{"formula": "zinc-blende ZnSe", "sg": "F-43m", "case": "Gd on Zn's site, with chemical potentials relative to the elements of 0 eV for Gd and 0 eV for Zn", "xc": "r2SCAN with HSE06 band edges + a hydrogenic model with r2SCAN's band mass", "remark": "the guest's 4f shell is frozen; not checked against measurements", "formation energy with Fermi level at valence band top (charge 0) [eV]": -0.58}
{"formula": "Pb₂ZrTiO₆ (PZT 50/50)", "sg": "R3m, #160", "case": "Fe-on-Zr substitution, in the growth that favours it most, with chemical potentials relative to the elements of -2.59 eV for Fe and -9.04 eV for Zr", "xc": "r2SCAN with HSE06 band edges", "remark": "not checked against measurements", "formation energy with Fermi level at valence band top (charge +1) [eV]": -0.34, "formation energy with Fermi level at valence band top (charge 0) [eV]": 0.67, "formation energy with Fermi level at valence band top (charge -1) [eV]": 1.60, "formation energy with Fermi level at valence band top (charge -2) [eV]": 4.27, "formation energy with Fermi level in mid gap [eV]": -0.34}
{"formula": "YAG (YAG)", "case": "Sc-on-Y substitution, in the growth that favours it most, with chemical potentials relative to the elements of -8.01 eV for Sc and -8.43 eV for Y", "xc": "r2SCAN with HSE06 band edges + a polaron self-interaction correction", "remark": "not checked against measurements", "formation energy with Fermi level at valence band top (charge +1) [eV]": -0.63}
{"formula": "2H-tungsten diselenide", "sg": "P6₃/mmc, #194", "case": "Pd-on-W substitution, in the growth that favours it most, with chemical potentials relative to the elements of -0.55 eV for Pd and -1.41 eV for W", "xc": "r2SCAN+rVV10 with HSE06 band edges", "remark": "not checked against measurements", "formation energy with Fermi level at valence band top (charge +1) [eV]": 2.55, "formation energy with Fermi level at valence band top (charge 0) [eV]": 2.79, "formation energy with Fermi level at valence band top (charge -1) [eV]": 3.57, "formation energy with Fermi level at valence band top (charge -2) [eV]": 4.95, "formation energy with Fermi level in mid gap [eV]": 2.79}
{"formula": "Al₄AsSb₃", "sg": "P4̄3m, #215", "case": "Cl-on-Sb substitution, an ordered alloy, in the growth that favours it most, with chemical potentials relative to the elements of -2.47 eV for Cl and -0.48 eV for Sb", "xc": "r2SCAN+rVV10 with HSE06 band edges", "remark": "not checked against measurements", "formation energy with Fermi level at valence band top (charge +2) [eV]": 1.01, "formation energy with Fermi level at valence band top (charge +1) [eV]": 1.91, "formation energy with Fermi level at valence band top (charge 0) [eV]": 2.40, "formation energy with Fermi level at valence band top (charge -2) [eV]": 6.01, "formation energy with Fermi level in mid gap [eV]": 2.40}
{"formula": "fluorite calcium fluoride", "case": "Pb-on-Ca substitution, in the growth that favours it most, with chemical potentials relative to the elements of 0 eV for Pb and -5.04 eV for Ca", "xc": "r2SCAN with HSE06 band edges", "remark": "an unsure finite-size correction; not checked against measurements", "formation energy with Fermi level at valence band top (charge -3) [eV]": 25.78, "formation energy with Fermi level at valence band top (charge -4) [eV]": 34.96}
{"formula": "AlInP₂", "sg": "P4̄m2, #115", "case": "Cr-on-In substitution, in the growth that favours it most, with chemical potentials relative to the elements of -0.4 eV for Cr and 0 eV for In", "xc": "r2SCAN with HSE06 band edges", "remark": "not checked against measurements", "formation energy with Fermi level at valence band top (charge +1) [eV]": 0.99, "formation energy with Fermi level at valence band top (charge 0) [eV]": 1.49, "formation energy with Fermi level at valence band top (charge -1) [eV]": 2.76, "formation energy with Fermi level at valence band top (charge -2) [eV]": 4.86, "formation energy with Fermi level in mid gap [eV]": 1.49}
{"formula": "Al₃As₄In", "sg": "P4̄3m, #215", "case": "Sn-on-In substitution, an ordered alloy, in the growth that favours it most, with chemical potentials relative to the elements of 0 eV for Sn and -0.63 eV for In", "xc": "r2SCAN with HSE06 band edges", "remark": "not checked against measurements", "formation energy with Fermi level at valence band top (charge +1) [eV]": -0.94, "formation energy with Fermi level at valence band top (charge 0) [eV]": 1.03, "formation energy with Fermi level at valence band top (charge -1) [eV]": 3.20, "formation energy with Fermi level in mid gap [eV]": 0.14}
{"formula": "Al₃N₄Y", "sg": "Cm, #8", "case": "Au-on-Al substitution, an ordered alloy, on the 2a site with 4 N neighbours at a mean 1.96 Å, in the growth that favours it most, with chemical potentials relative to the elements of -0.05 eV for Au and -2.23 eV for Al", "xc": "r2SCAN with HSE06 band edges", "remark": "the host itself is unstable; the chemical potentials are unsure; an unsure finite-size correction; not checked against measurements", "formation energy with Fermi level at valence band top (charge +4) [eV]": 1.96, "formation energy with Fermi level at valence band top (charge +3) [eV]": 2.22, "formation energy with Fermi level at valence band top (charge -4) [eV]": 15.15}
{"formula": "argutite (germanium dioxide)", "case": "Ba-on-Ge substitution, with the pure elements as reservoirs", "xc": "HSE06 hybrid DFT", "remark": "not converged with the cell's size; not checked against measurements", "formation energy with Fermi level at valence band top (charge +1) [eV]": 8.09}
{"formula": "cubic boron arsenide", "sg": "F4̄3m, #216", "case": "Ba-on-B substitution, in the growth that favours it most, with chemical potentials relative to the elements of -3.2 eV for Ba and -0.24 eV for B", "xc": "r2SCAN with HSE06 band edges", "remark": "not converged with the cell's size; not checked against measurements", "formation energy with Fermi level at valence band top (charge +1) [eV]": 9.80, "formation energy with Fermi level at valence band top (charge 0) [eV]": 10.23, "formation energy with Fermi level at valence band top (charge -1) [eV]": 11.27, "formation energy with Fermi level in mid gap [eV]": 10.23}
{"formula": "ZB gallium arsenide", "case": "Sn-on-As substitution, with the pure elements as reservoirs", "xc": "HSE06 hybrid DFT", "remark": "not checked against measurements", "formation energy with Fermi level at valence band top (charge 0) [eV]": 2.22, "formation energy with Fermi level at valence band top (charge -1) [eV]": 2.53}
{"formula": "orthorhombic antimony trisulfide", "case": "Cu interstitial defect, in the growth that favours it most, with chemical potentials relative to the elements of -0.26 eV for Cu", "xc": "r2SCAN+rVV10 with HSE06 band edges", "remark": "a lower state may be missing; not checked against measurements", "formation energy with Fermi level at valence band top (charge -3) [eV]": 5.23, "formation energy with Fermi level in mid gap [eV]": 0.35}
{"formula": "Al₃GaP₄", "sg": "P4̄3m, #215", "case": "Ir-on-Ga substitution, an ordered alloy, in the growth that favours it most, with chemical potentials relative to the elements of -1.21 eV for Ir and -0.42 eV for Ga", "xc": "r2SCAN with HSE06 band edges", "remark": "not checked against measurements", "formation energy with Fermi level at valence band top (charge +2) [eV]": 1.76, "formation energy with Fermi level at valence band top (charge +1) [eV]": 2.15, "formation energy with Fermi level at valence band top (charge 0) [eV]": 3.17, "formation energy with Fermi level at valence band top (charge -1) [eV]": 4.63, "formation energy with Fermi level at valence band top (charge -2) [eV]": 7.04, "formation energy with Fermi level in mid gap [eV]": 3.17}
{"formula": "ferroelectric lithium tantalate", "sg": "R3c, #161", "case": "Pt-on-Ta substitution, with the pure elements as reservoirs", "xc": "HSE06 hybrid DFT", "remark": "a hybrid suits this metal reservoir poorly; not checked against measurements", "formation energy with Fermi level at valence band top (charge -1) [eV]": 12.11, "formation energy with Fermi level at valence band top (charge -2) [eV]": 16.34, "formation energy with Fermi level at valence band top (charge -3) [eV]": 20.76}
{"formula": "MgZnO2", "sg": "Pmc21", "case": "interstitial Ag, an ordered alloy, in the growth that favours it most, with chemical potentials relative to the elements of 0 eV for Ag", "xc": "r2SCAN with HSE06 band edges", "remark": "a lower state may be missing; an unsure finite-size correction; not checked against measurements", "formation energy with Fermi level at valence band top (charge +2) [eV]": 0.66}
{"formula": "HfZrO4", "sg": "P21", "case": "Re on Hf's site, an ordered alloy, with the pure elements as reservoirs", "xc": "HSE06 hybrid DFT", "remark": "a hybrid suits this metal reservoir poorly; not checked against measurements", "formation energy with Fermi level at valence band top (charge -1) [eV]": 12.11, "formation energy with Fermi level at valence band top (charge -3) [eV]": 21.67}
{"formula": "tetragonal perovskite barium titanate", "case": "As-on-O substitution, on the 1b site with 2 Ti neighbours at a mean 2.05 Å, with the pure elements as reservoirs", "xc": "HSE06 hybrid DFT", "remark": "the perfect host is probably unstable at 0 K; an unsure finite-size correction; not checked against measurements", "formation energy with Fermi level at valence band top (charge +7) [eV]": -4.93}
{"formula": "rutile magnesium fluoride", "sg": "P4₂/mnm, #136", "case": "Pb-on-Mg substitution, with the pure elements as reservoirs", "xc": "HSE06 hybrid DFT", "remark": "not checked against measurements", "formation energy with Fermi level at valence band top (charge -2) [eV]": 24.43}
{"formula": "rhombohedral lithium niobate", "sg": "R3c, #161", "case": "Mn-on-Li substitution, in the growth that favours it most, with chemical potentials relative to the elements of -0.5 eV for Mn and -1.75 eV for Li", "xc": "r2SCAN with HSE06 band edges", "remark": "an unsure finite-size correction; not checked against measurements", "formation energy with Fermi level at valence band top (charge +6) [eV]": -11.33}
{"formula": "beta-silicon nitride", "case": "B interstitial defect, in the growth that favours it most, with chemical potentials relative to the elements of -0.51 eV for B", "xc": "r2SCAN with HSE06 band edges", "remark": "a lower state may be missing; the guest may have taken a host atom's site; not checked against measurements", "formation energy with Fermi level at valence band top (charge -3) [eV]": 18.91}
{"formula": "AlAs₈Ga₇", "sg": "F4̄3m, #216", "case": "Be-on-Al substitution, an ordered alloy, in the growth that favours it most, with chemical potentials relative to the elements of -0.1 eV for Be and -0.94 eV for Al", "xc": "r2SCAN with HSE06 band edges + a hydrogenic model with r2SCAN's band mass", "remark": "not checked against measurements", "formation energy with Fermi level at valence band top (charge 0) [eV]": 0.48}
{"formula": "luzonite AlAs₄Ga₃", "sg": "P4̄3m, #215", "case": "N-on-As substitution, an ordered alloy, in the growth that favours it most, with chemical potentials relative to the elements of -2.01 eV for N and 0 eV for As", "xc": "r2SCAN with HSE06 band edges", "remark": "not checked against measurements", "formation energy with Fermi level at valence band top (charge 0) [eV]": 3.03, "formation energy with Fermi level in mid gap [eV]": 3.03}
{"formula": "Al₃InP₄", "sg": "P4̄3m, #215", "case": "Mn-on-In substitution, an ordered alloy, in the growth that favours it most, with chemical potentials relative to the elements of -0.71 eV for Mn and -0.25 eV for In", "xc": "r2SCAN with HSE06 band edges", "remark": "not checked against measurements", "formation energy with Fermi level at valence band top (charge +2) [eV]": 0.93, "formation energy with Fermi level at valence band top (charge +1) [eV]": 0.82, "formation energy with Fermi level at valence band top (charge 0) [eV]": 1.23, "formation energy with Fermi level at valence band top (charge -1) [eV]": 1.99, "formation energy with Fermi level in mid gap [eV]": 0.79}
{"formula": "Al₇BN₈", "sg": "Cm, #8", "case": "Ag-on-Al substitution, an ordered alloy, on the 4b site with 4 N neighbours at a mean 1.90 Å, in the growth that favours it most, with chemical potentials relative to the elements of 0 eV for Ag and -2.23 eV for Al", "xc": "r2SCAN with HSE06 band edges", "remark": "the host itself is unstable; the chemical potentials are unsure; not checked against measurements", "formation energy with Fermi level at valence band top (charge +2) [eV]": 3.37, "formation energy with Fermi level at valence band top (charge +1) [eV]": 4.36, "formation energy with Fermi level at valence band top (charge 0) [eV]": 5.42, "formation energy with Fermi level at valence band top (charge -2) [eV]": 9.88, "formation energy with Fermi level at valence band top (charge -3) [eV]": 15.44}
{"formula": "alpha-niobium dioxide", "sg": "I4₁/a, #88", "case": "Cu interstitial defect, in the growth that favours it most, with chemical potentials relative to the elements of 0 eV for Cu", "xc": "r2SCAN with HSE06 band edges", "remark": "not converged with the cell's size; a lower state may be missing; not checked against measurements", "formation energy with Fermi level at valence band top (charge +1) [eV]": 2.15}
{"formula": "magnesium aluminate spinel", "case": "Pd-on-Mg substitution, with the pure elements as reservoirs", "xc": "HSE06 hybrid DFT", "remark": "a hybrid suits this metal reservoir poorly; not checked against measurements", "formation energy with Fermi level at valence band top (charge -2) [eV]": 17.29}
{"formula": "Al2SbAs", "sg": "P-4m2", "case": "Ba on Al's site, an ordered alloy, in the growth that favours it most, with chemical potentials relative to the elements of -2.43 eV for Ba and -0.35 eV for Al", "xc": "r2SCAN+rVV10 with HSE06 band edges", "remark": "not converged with the cell's size; not checked against measurements", "formation energy with Fermi level at valence band top (charge +1) [eV]": 2.96, "formation energy with Fermi level at valence band top (charge 0) [eV]": 3.16, "formation energy with Fermi level at valence band top (charge -1) [eV]": 3.83, "formation energy with Fermi level in mid gap [eV]": 3.16}
{"formula": "zincblende cadmium telluride", "sg": "F4̄3m, #216", "case": "Au interstitial defect, in the growth that favours it most, with chemical potentials relative to the elements of 0 eV for Au", "xc": "r2SCAN+rVV10 with HSE06 band edges", "remark": "a lower state may be missing; not checked against measurements", "formation energy with Fermi level at valence band top (charge +1) [eV]": 0.29, "formation energy with Fermi level at valence band top (charge -1) [eV]": 3.54, "formation energy with Fermi level in mid gap [eV]": 1.08}
{"formula": "WO₃ (tungsten trioxide)", "sg": "P2₁/c, #14", "case": "Pd-on-W substitution, in the growth that favours it most, with chemical potentials relative to the elements of -0.08 eV for Pd and -5.96 eV for W", "xc": "r2SCAN with HSE06 band edges", "remark": "not checked against measurements", "formation energy with Fermi level at valence band top (charge +1) [eV]": 3.79, "formation energy with Fermi level at valence band top (charge 0) [eV]": 5.16, "formation energy with Fermi level at valence band top (charge -1) [eV]": 6.34, "formation energy with Fermi level at valence band top (charge -2) [eV]": 7.68, "formation energy with Fermi level at valence band top (charge -3) [eV]": 10.11, "formation energy with Fermi level in mid gap [eV]": 4.58}
{"formula": "BiSbTe3", "sg": "P2/m", "case": "I on Te's site, an ordered alloy, on the 2n site with 1 Sb + 2 Bi neighbours at a mean 3.04 Å, in the growth that favours it most, with chemical potentials relative to the elements of -1.06 eV for I and -0.22 eV for Te", "xc": "r2SCAN+rVV10 with HSE06 band edges + a hydrogenic model with r2SCAN's band mass", "remark": "an unsure finite-size correction; not checked against measurements", "formation energy with Fermi level at valence band top (charge 0) [eV]": 1.09}
{"formula": "orthorhombic molybdenum trioxide", "case": "Br-on-O substitution, on the 4c site with 1 Mo neighbours at a mean 1.67 Å, in the growth that favours it most, with chemical potentials relative to the elements of -1.08 eV for Br and -1.59 eV for O", "xc": "r2SCAN+rVV10 with HSE06 band edges + a polaron self-interaction correction", "remark": "a lower state may be missing; not converged with the cell's size; not checked against measurements", "formation energy with Fermi level at valence band top (charge 0) [eV]": 1.98}